compound & space group & system & experiment & functional & result \\
\hline
Bi2PbLa & P4/mmm, #123 & - & - & DFT (r2SCAN) & density 10.16 g/cm³; mean distance to the nearest neighbour 3.487 Å; lattice constant a 5.157 Å; lattice constant c 4.694 Å; mean distance from the Pb site to its 12 nearest neighbours 3.540 Å \\
CdSbO2Cl & C2/m & - & - & hybrid DFT (HSE06) & density 5.445 g/cm³; mean distance to the nearest neighbour 2.176 Å; lattice constant a 12.03 Å; lattice constant b 3.483 Å; lattice constant c 8.823 Å; β of the conventional cell 95.81 ° \\
CuAg2AsS4 & Aem2, #39 & - & - & DFT (r2SCAN) & density 4.758 g/cm³; mean distance to the nearest neighbour 2.287 Å; lattice constant a 7.849 Å; lattice constant b 8.453 Å; lattice constant c 10.15 Å \\
MnSrBaSbO6 & F-43m, #216 & - & - & DFT (r2SCAN) & density 6.422 g/cm³; mean distance to the nearest neighbour 2.165 Å; lattice constant a 8.014 Å; mean distance from the Mn site to its 6 nearest neighbours 2.011 Å \\
K2ZrPoO6 & P4/mmm & P4/mmm order with 33% unlike pairs & - & DFT (r2SCAN) & density 5.460 g/cm³; mean distance to the nearest neighbour 2.225 Å \\
Lu4SbSe3 & I4/mmm, #139 & - & - & DFT (r2SCAN) & density 9.299 g/cm³; mean distance to the nearest neighbour 2.841 Å; lattice constant a 5.746 Å; lattice constant c 11.45 Å; mean distance from the Lu site to its 6 nearest neighbours 2.870 Å \\
ZrAu2K2Te4 & P2, #3 & C222 order with 50% unlike pairs & - & DFT (PBEsol) & density 6.357 g/cm³; mean distance to the nearest neighbour 2.945 Å \\
Zn7SnS7Se & P3m1, #156 & - & - & DFT (r2SCAN) & density 4.331 g/cm³; mean distance to the nearest neighbour 2.368 Å; lattice constant a 3.831 Å; lattice constant c 26.53 Å; mean distance from the Sn site to its 4 nearest neighbours 2.842 Å \\
Bi2Sr2BaO6 & I4/mmm, #139 & - & - & hybrid DFT (HSE06) & density 6.811 g/cm³; mean distance to the nearest neighbour 2.258 Å; lattice constant a 4.524 Å; lattice constant c 19.69 Å; mean distance from the Bi site to its 5 nearest neighbours 2.219 Å \\
KTaO3 & Fd-3m & - & KTaO3 (cubic, Pm-3m): density 7.015 g/cm³ (single crystal) & DFT (r2SCAN) & density 5.989 g/cm³; mean distance to the nearest neighbour 2.137 Å; lattice constant a 10.59 Å; mean distance from the K site to its 6 nearest neighbours 2.722 Å \\
Zr6TiSc & P-6m2, #187 & - & - & DFT (r2SCAN) & density 5.845 g/cm³; mean distance to the nearest neighbour 3.129 Å; lattice constant a 6.436 Å; lattice constant c 5.069 Å; mean distance from the Ti site to its 12 nearest neighbours 3.167 Å \\
Bi2Sc2Cs2S & I4/mmm, #139 & - & - & DFT (r2SCAN) & density 5.367 g/cm³; mean distance to the nearest neighbour 3.001 Å; lattice constant a 5.013 Å; lattice constant c 19.84 Å; mean distance from the Sc site to its 2 nearest neighbours 2.506 Å \\
Hg2Sn2SeTe3 & C2/m & - & - & DFT (r2SCAN) & density 7.839 g/cm³; mean distance to the nearest neighbour 2.981 Å; lattice constant a 14.19 Å; lattice constant b 4.287 Å; lattice constant c 7.716 Å; β of the conventional cell 96.75 ° \\
SnHgGePAs & Pm, #6 & - & - & DFT (r2SCAN) & density 6.563 g/cm³; mean distance to the nearest neighbour 2.498 Å; lattice constant a 5.222 Å; lattice constant b 3.917 Å; lattice constant c 6.455 Å; β of the conventional cell 107.4 ° \\
HfCu2Cs2Te4 & C222, #21 & - & - & hybrid DFT (HSE06) & density 5.760 g/cm³; mean distance to the nearest neighbour 2.962 Å; lattice constant a 6.277 Å; lattice constant b 15.76 Å; lattice constant c 6.306 Å; mean distance from the Hf site to its 4 nearest neighbours 2.717 Å \\
TaSi6CGe6 & R3m, #160 & - & - & DFT (r2SCAN) & density 4.725 g/cm³; mean distance to the nearest neighbour 2.304 Å; lattice constant a 3.854 Å; lattice constant c 65.35 Å; mean distance from the Ta site to its first shell of neighbours 1.975 Å \\
NaSbO2 (sodium antimonite) & C2/c, #15 & - & - & DFT (PBEsol) & density 4.859 g/cm³; mean distance to the nearest neighbour 2.072 Å; lattice constant a 7.457 Å; lattice constant b 7.420 Å; lattice constant c 5.574 Å; β of the conventional cell 128.4 ° \\
Ga4CdSb4Se & Cm, #8 & - & - & hybrid DFT (HSE06) & density 5.493 g/cm³; mean distance to the nearest neighbour 2.617 Å; lattice constant a 7.514 Å; lattice constant b 4.336 Å; lattice constant c 17.94 Å; β of the conventional cell 98.04 ° \\
ordered Zr0.5Ti0.5NiAuAl & P3m1, #156 & - & - & DFT (r2SCAN) & density 9.238 g/cm³; mean distance to the nearest neighbour 2.498 Å; lattice constant a 4.220 Å; lattice constant c 8.209 Å; mean distance from the Ti site to its first shell of neighbours 2.407 Å \\
GaFe6Ge2 & P-62m, #189 & - & - & DFT (PBEsol) & density 8.560 g/cm³; mean distance to the nearest neighbour 2.430 Å; lattice constant a 6.774 Å; lattice constant c 2.685 Å; mean distance from the Ga site to its 9 nearest neighbours 2.454 Å \\
Au4RhSc5 & P4/mmm, #123 & - & - & DFT (r2SCAN) & density 9.822 g/cm³; mean distance to the nearest neighbour 2.891 Å; lattice constant a 3.342 Å; lattice constant c 16.89 Å; mean distance from the Au site to its 8 nearest neighbours 2.923 Å \\
FeCr & Pmma, #51 & - & - & DFT (PBEsol) & density 8.478 g/cm³; mean distance to the nearest neighbour 2.409 Å; lattice constant a 3.965 Å; lattice constant b 2.524 Å; lattice constant c 4.221 Å; mean distance from the Cr site to its 12 nearest neighbours 2.468 Å \\
Cd2GeSe4 & Ama2, #40 & - & - & DFT (r2SCAN) & density 5.176 g/cm³; mean distance to the nearest neighbour 2.458 Å; lattice constant a 7.916 Å; lattice constant b 8.035 Å; lattice constant c 12.37 Å \\
ScHf2N & R3m, #160 & - & - & DFT (r2SCAN) & density 9.808 g/cm³; mean distance to the nearest neighbour 2.490 Å; lattice constant a 3.226 Å; lattice constant c 23.44 Å; mean distance from the Sc site to its 12 nearest neighbours 3.233 Å \\